DFT results

compound & space group & case & functional & remark & result \\
\hline
Ni$_2$Au & Immm, no. 71 & - & PBEsol & - & lowest optical phonon frequency at Γ (imaginary shown as negative) 138.0 cm^-1 \\
NiPt$_2$TiSi$_4$ & Pm, no. 6 & - & PBEsol & doubtful: it includes the strain energy of another functional's geometry & E$_{form}$ -0.58 eV per atom \\
K$_3$TiF$_7$ & No. 127 & - & PBE & - & V/N 17.0 Å³/atom \\
SnAlCr$_2$Ti$_4$ & R$\bar{3}$m, no. 166 & fixed Ti$_4$Mo$_2$AlSn cell & vdW-DF-C09 & doubtful & density of states N(E) averaged over approximately E$_F$ ± 0.2 eV 0.545 states/eV per atom \\
ordered AlTe$_{0.5}$Se$_{0.25}$S$_{0.25}$ & P3m1, no. 156 & +3% (0001) biaxial strain & PBE+D3(BJ) & - & E$_{strain}$ 13.56 meV per atom; mean in-plane stress σ$_∥$ (positive = tensile) 2.623 GPa \\
ordered In$_{0.25}$Ga$_{0.75}$Se$_{0.75}$S$_{0.25}$ & P3m1, no. 156 & under 2 GPa & PBE+D3(BJ) & - & lattice parameter a 3.741 Å; c lattice constant 15.44 Å; theoretical density 5.261 g/cm^3; nearest-neighbor distance averaged over all atoms 2.470 Å; shortest Ga–X distance (X in the first shell) 2.380 Å; longest center-to-vertex distance in the Ga coordination polyhedron 2.590 Å \\
ordered Li$_2$Zr$_{0.5}$Ti$_{0.5}$SiO$_5$ & P4mm, no. 99 & -2.4% (001) biaxial strain & PW91+U & - & electron band mass 1.83 m0 \\
SnZrO$_4$ & P$\bar{3}$m1, no. 164 & -1.5% (0001) biaxial strain & LDA & - & E$_{strain}$ 8.123 meV per atom; mean in-plane stress σ$_∥$ (positive = tensile) -6.813 GPa \\